First-principles data

gas-phase dissociation GaCl2(StBu)⁺ → GaCl2 + StBu⁺ (rearranged) by ωB97M-V//ωB97X-D3(BJ) (remark: not checked against measurements) => dissociation energy at 0 K 0.58 eV